Simulation summary

sapphire (Al2O3), Ge-for-Al substitution neighboring a Mg-for-Al substitution, charge -1, spin 1/2, about C3 symmetry, nucleus: Mg with 6 O at 1.95 to 2.11 Å, part of the defect, 2.72 Å from the atom with the most spin; PBEsol on HSE06 geometries (remark: this charge is never the stable one; the isotropic part lacks core polarization); ²⁵Mg Fermi contact term a_iso: 0.43 MHz; b(²⁵Mg) = (A∥ − a)/2: -0.11 MHz
otherwise hydrogen-covered silicon (110) face, band of the symmetric Ge-H stretch of GeH3 bonded to Ge (2 modes per cell) at the reacting site after the step Ge2H6(g) → GeH3* + GeH3* (at two bonded surface atoms (bare Ge and bare Ge)), in-plane cell area of 1.3 nm²; r²SCAN+rVV10 (remark: not checked against measurements; the product may have lower forms); IR intensity per cell with the field normal to the surface: 69 km/mol
H-terminated GaN(0001), reaction AlCH3(g) + H* → AlH(CH3)* (insertion in a surface bond) at a surface Ga atom, 3/4 ML H, 1.05 nm² supercell; r²SCAN+rVV10 (remark: not checked against measurements); E_ads before reaction (negative = bound): -3.02 eV; E_rxn (product vs. separated reactants): -2.53 eV
α-cristobalite SiO2(101) surface with 4.9 single silanol groups per nm², band of the Si-O stretch of OH bonded to Si (mixed with the bend of OH bonded to Si; motion of the slab's own bonds; the higher in wavenumber of 2 such; 4 modes per cell) at the reacting site after the step O-H* + Si(nPr)(OMe)3 → O-Si(nPr)(OMe)2* + MeOH, in-plane cell area of 1.6 nm²; GGA-PBEsol (remark: the product may have lower forms); mean length of the bonds involved in the stretch: 1.627 Å
polar orthorhombic (Pca21) ZrO2 with Zn on 3.12% of the cation sites and compensating vacancies on 1.56% of the O sites, Zr31ZnO63 SQS (one configuration), (001) film strained biaxially by -2%, collective polarization reversal, anions crossing the cation planes, Pbcm-mediated; HSE06 on r²SCAN+rVV10 geometries (remark: not checked against measurements); ΔE_sw (switching barrier): 140.5 meV per formula unit
clean m-HfO2(-111), surface Hf atom (bonded to 6 O, and to N of the adsorbate; 0.8 Å below the adsorbate-free surface's top heavy atom) beside the adsorbed product of the step SiH2(NEt2)2 → SiH2(NEt2)* + NEt2*, adsorbed at an areal density of 0.76/nm²; r²SCAN+rVV10 (remark: the product may have lower forms); d_min(Hf–O): 2.11 Å; length of the longest hafnium–oxygen bond: 2.38 Å; surface–adsorbate Hf–N bond length: 2.07 Å
surface site with coordination number 5 on α-AlF3(01-12), ligand transfer F* + Si(CH3)3(NMe2) → NMe2* + SiF(CH3)3, which hands NMe2 to a top Al atom (originally bonded to 5 F), surface area of 1.92 nm² per cell; RPBE//r²SCAN+rVV10 (remark: not checked against measurements); E_ads before reaction (negative = bound): 0.55 eV; reaction energy with products still adsorbed, relative to the separated reactants: 1.11 eV; E_rxn for the most stable form of the surface found, isolated reactants to isolated products: 0.64 eV
cleavage of the Al-O bond in Al(OH)2(H2O)-OSi(OH)3 (a model cluster for Al silicate) by aqueous H3PO4, 3 additional explicit waters, etchant concentration 1 mol L⁻¹, via initial coordination of the entering ligand to the metal, not the lowest route located; r²SCAN-D4/SMD//B3LYP-D4 (remark: this method missed its lab check; the metal has fewer neighbors than in many solids, so may react far more easily than its film; the metal may hold too few waters; ωB97M-V's barriers on metals are below measured ones; forms with a further bridge, which can be much lower, were left out); activation free energy at 25 °C (largest rise from the reactants or any earlier minimum): 44.3 kJ/mol
SiO2/Si(001) interface, O atom (bonded to 2 Si at 1.60 to 1.73 Å with an angle of 137°; 3.7 Å from the defect's centre; 0.2 Å into the amorphous SiO2 from the interface) at a regular Si-Si bond with added H (charge -1; 0.3 Å into the amorphous SiO2 from the interface) in a stack; HSE06 ΔSCF (remark: atoms' shifts narrowly missed their lab check; one small model of the interface; the passivant doesn't stay bonded at the defect); ΔBE (O 1s, same atom, with defect minus without): -1.27 eV
a-InGaZnO (In:Ga:Zn = 2:3:1), O atom (bonded to 1 Ga and 2 Zn; 3.96 Å from the defect) at an O vacancy (charge +2; the missing O was bonded to 1 In and 2 Ga; nearest metals Ga at 2.0 Å, In at 2.0 Å, Ga at 3.0 Å, Ga at 3.1 Å and Ga at 3.5 Å); LAK on r²SCAN geometries (remark: such values missed their lab check; a learned potential made the glass); ¹⁷O C_Q: 4.18 MHz
Ge-Si bond oxidation of the SiGe model cluster Ge(OH)3-SiH3 by aqueous peroxyacetic acid/HF, 3 extra waters included explicitly, relative to the preassociated etchant at 1 M, multistep oxidation path; PBE0-D3(BJ)/SMD//B3LYP-D4 (remark: this method missed its lab check); Gibbs free energy of the fourth transition state (Ge-Si bond cleavage) relative to the separated reactants at 25 °C: 47.4 kJ/mol; Gibbs energy of the fourth intermediate relative to the separated reactants (with the bond broken and nothing in its place, 25 °C): -9.8 kJ/mol; Gibbs energy of the fifth intermediate relative to the separated reactants (with the bond broken and nothing in its place, 25 °C): -1.1 kJ/mol; Gibbs energy of the sixth intermediate relative to the separated reactants (with the bond broken and nothing in its place, 25 °C): -0.9 kJ/mol; Gibbs energy of the seventh intermediate relative to the separated reactants (with the bond broken and nothing in its place, 25 °C): 10.5 kJ/mol; Gibbs energy of the eighth intermediate relative to the separated reactants (with the bond broken and nothing in its place, 25 °C): 7.0 kJ/mol
a-InGaZnO (In:Ga:Zn = 4:1:1), O atom (bonded to 4 In at 2.02 to 2.52 Å), sample 6, generated by quenching, no defect introduced; r²SCAN with semicore states (remark: such values missed their lab check; a learned potential made the glass; the sign means little, as η is near 1); ¹⁷O C_Q: -2.85 MHz